Calculations on the reaction Ti(N(CH3)2)2NCl* → Ti(N(CH3)2)2Cl* + N* on N/Ti-terminated TiN(100) with r2SCAN+rVV10//rev-vdW-DF2 (remark: the same calculation in rev-vdW-DF2 missed its lab check) yield an activation barrier from the adsorbed reactant of 3.21 eV.

With rev-vdW-DF2, we obtain for the dissociation of adsorbed SiOH into adsorbed OH and Si on Mo(110) (remark: this method missed its lab check) an activation barrier from the adsorbed reactant of 0.77 eV.

Calculations on ligand dissociation (Al(N(CH3)2)3Cl* → Al(N(CH3)2)2Cl* + N(CH3)2*) on the Al termination of RuAl(100) with rev-vdW-DF2 (remark: this method missed its lab check) yield an activation barrier from the adsorbed reactant of 0.62 eV.

With rev-vdW-DF2, we obtain for the decomposition of *N2 to 2 *N over IrSi(011) with Si termination (axis convention b < a < c) (remark: this method missed its lab check; a much lower path may exist) an activation barrier from the adsorbed reactant of 2.98 eV and an energy of the transition state relative to the gas-phase reactant of 2.87 eV.

Calculations on the elementary step TiHI3* + * → TiI3* + H* on Al3Ti(110) with Al termination with RPBE//rev-vdW-DF2 (remark: the saddle has no imaginary mode on a rigid slab) yield an activation barrier from the adsorbed reactant of 0.58 eV.

With optB88-vdW//rev-vdW-DF2, we obtain for the dissociation of adsorbed CoH into adsorbed Co and H on Si-terminated CoSi2(111) (remark: the same calculation in rev-vdW-DF2 missed its lab check) an activation barrier from the adsorbed reactant of 0.18 eV.

With r2SCAN+rVV10//rev-vdW-DF2, we obtain for the loss of one Cl ligand from Al(N(CH3)2)Cl2* to form Al(N(CH3)2)Cl* + Cl* on γ-TiAl(110) (Al-terminated) (remark: the same calculation in rev-vdW-DF2 missed its lab check; the slab's lower magnetic state isn't used) an activation barrier from the adsorbed reactant of 0.32 eV and an energy of the transition state relative to the gas-phase reactant of -2.29 eV.

With r2SCAN+rVV10//rev-vdW-DF2, we obtain for the dissociation of adsorbed CH3CH2CH into adsorbed CH3CH2C and H on Ni(111) (remark: the same calculation in rev-vdW-DF2 missed its lab check; the saddle is mainly another motion than the bond's breaking) an activation barrier from the adsorbed reactant of 0.22 eV.

Calculations on the reaction Al(CH3)F* → AlF* + CH3* on Al-terminated Al3Ta(110) with RPBE//rev-vdW-DF2 (remark: the saddle has no imaginary mode on a rigid slab) yield an activation barrier from the adsorbed reactant of 0.80 eV.

With RPBE//rev-vdW-DF2, we obtain for the reaction CH* → C* + H* on Si/Ti-terminated C54-TiSi2(131) (axes a < b < c) an activation barrier from the adsorbed reactant of 1.56 eV.

Calculations on the reaction cyclo[CH2CH2CH2CHCHCH]* → chd* + H* on Ir(211) (chd: 1,3-cyclohexadiene) with r2SCAN+rVV10//rev-vdW-DF2 (remark: the same calculation in rev-vdW-DF2 missed its lab check) yield an activation barrier from the adsorbed reactant of 0.33 eV.

Calculations on AlH* + * → Al* + H* on Rh(111), with * a surface site with rev-vdW-DF2 (remark: this method missed its lab check; an earlier saddle may be higher) yield an activation barrier from the adsorbed reactant of 0.11 eV.

With optB88-vdW//rev-vdW-DF2, we obtain for decomposition of adsorbed CHCHCHCCCO to adsorbed CHCHCHCC and adsorbed CO on the Ru(10-11) surface (remark: the same calculation in rev-vdW-DF2 missed its lab check) an activation barrier from the adsorbed reactant of 0.24 eV.

Calculations on the surface reaction CH2CO(a) → CH2(a) + CO(a) on Si-terminated MnP-structured RhSi(011) (axes b < a < c) with RPBE//rev-vdW-DF2 yield an activation barrier from the adsorbed reactant of 0.72 eV and an energy of the transition state relative to the gas-phase reactant of -0.15 eV.

With RPBE//rev-vdW-DF2, we obtain for the elementary step CH2N* + * → HCN* + H* on NiSi2(111) with Si termination (remark: the barrier may be too low, as DFT didn't follow the whole path) an activation barrier from the adsorbed reactant of 1.34 eV.

With rev-vdW-DF2, we obtain for the reaction Ni(acac)* → Ni* + acac* on Al/Ni-terminated NiAl(110) precovered with 6.4 O per nm² (0.94 nm² cell, acac: acetylacetonate) (remark: this method missed its lab check on clean surfaces' barriers; the surface itself rearranges; the saddle has no imaginary mode on a rigid slab; the search may have missed a lower arrangement of the layer) an activation barrier from the adsorbed reactant of 0.64 eV.

Calculations on the RuO(OH)* → RuO2* + H* step on ruthenium/silicon-terminated CsCl-type RuSi(110) with RPBE//rev-vdW-DF2 yield an activation barrier from the adsorbed reactant of 1.15 eV.

With optB88-vdW//rev-vdW-DF2, we obtain for decomposition of adsorbed Co(CH2CCH2)(CO)2 to adsorbed Co(CO)2 and adsorbed CH2CCH2 on the Co(0001) surface (remark: the same calculation in rev-vdW-DF2 missed its lab check) an activation barrier from the adsorbed reactant of 0.37 eV.

Calculations on Al(Me-amd)(C2H5)* → Al(C2H5)* + Me-amd* on Al/Rh-terminated RhAl(110) (Me-amd: N,N'-dimethylacetamidinate) with optB88-vdW//rev-vdW-DF2 (remark: the same calculation in rev-vdW-DF2 missed its lab check) yield an activation barrier from the adsorbed reactant of 0.43 eV.

Calculations on the surface reaction PF3* → PF2* + F* on the Ni-terminated δ-Ni2Si(100) surface (axes b < a < c) with optB88-vdW//rev-vdW-DF2 (remark: the same calculation in rev-vdW-DF2 missed its lab check) yield an activation barrier from the adsorbed reactant of 1.16 eV and an energy of the transition state relative to the gas-phase reactant of -0.47 eV.

With r2SCAN+rVV10//rev-vdW-DF2, we obtain for COOH_ad → CO2_ad + H_ad on the (010) facet of ScSi terminated by both Sc and Si (axis lengths c < a < b) (remark: the same calculation in rev-vdW-DF2 missed its lab check; the program warned about an electronic state) an activation barrier from the adsorbed reactant of 0.97 eV.

With optB88-vdW//rev-vdW-DF2, we obtain for the reaction C2H6* → 2 CH3* on N-terminated ε-TaN(10-11) (remark: the same calculation in rev-vdW-DF2 missed its lab check) an activation barrier from the adsorbed reactant of 1.80 eV and an energy of the transition state relative to the gas-phase reactant of 1.18 eV.

Calculations on MoO(NH3)Cl*-to-MoO(HCl)(NH2)* conversion on Mo/N-terminated beta-Mo2N(001) with RPBE//rev-vdW-DF2 (remark: only an estimate, as no saddle converged) yield an activation barrier from the adsorbed reactant of 2.60 eV.

Calculations on the dissociation of adsorbed CH3N into adsorbed CH2N and H on Cu(111) with r2SCAN+rVV10//rev-vdW-DF2 (remark: the same calculation in rev-vdW-DF2 missed its lab check) yield an activation barrier from the adsorbed reactant of 1.00 eV.

Calculations on the reaction SiHI2* → SiHI* + I* on Si-terminated tetragonal WSi2(112) with rev-vdW-DF2 (remark: this method missed its lab check; the path may rise further; only an estimate, as no saddle converged) yield an activation barrier from the adsorbed reactant of 0.36 eV.

With rev-vdW-DF2, we obtain for the reaction MoCl3* → MoCl2* + Cl* on Si-terminated tetragonal MoSi2(112) (remark: this method missed its lab check) an activation barrier from the adsorbed reactant of 0.22 eV.

With rev-vdW-DF2, we obtain for the decomposition of chemisorbed or physisorbed SiH3N(CH3)2 to surface-bound SiH2N(CH3)2 and H on Ni/Si-terminated NiSi(111) (remark: this method missed its lab check; the saddle has no imaginary mode on a rigid slab; it probably has a faster way to split; the saddle is mainly another motion than the bond's breaking) an activation barrier from the adsorbed reactant of 0.08 eV and an energy of the transition state relative to the gas-phase reactant of -1.13 eV.

Calculations on Nb(CH3)Cl2* → NbCl2* + CH3* on Si-terminated NbSi2(10-12) with r2SCAN+rVV10//rev-vdW-DF2 (remark: the same calculation in rev-vdW-DF2 missed its lab check; the surface itself rearranges) yield an activation barrier from the adsorbed reactant of 0.87 eV.

With rev-vdW-DF2, we obtain for the reaction SiCl3* → SiCl2* + Cl* on Si-terminated TiSi(210) (axes b < c < a) (remark: this method missed its lab check) an activation barrier from the adsorbed reactant of 0.12 eV.

With RPBE//rev-vdW-DF2, we obtain for the reaction CNH2* → NH2* + C* on Si-terminated HfSi(210) (axes b < c < a) an activation barrier from the adsorbed reactant of 1.45 eV.

Calculations on the elementary step SiBrI2* + * → SiBrI* + I* on TaSi2(10-12) with Si termination with optB88-vdW//rev-vdW-DF2 (remark: the same calculation in rev-vdW-DF2 missed its lab check) yield an activation barrier from the adsorbed reactant of 0.08 eV.

Calculations on surface dissociation AlH(N(CH3)3)* → AlH* + N(CH3)3* on CoAl(110) with Al/Co termination with RPBE//rev-vdW-DF2 (remark: further bonds break past the saddle) yield an activation barrier from the adsorbed reactant of 1.15 eV.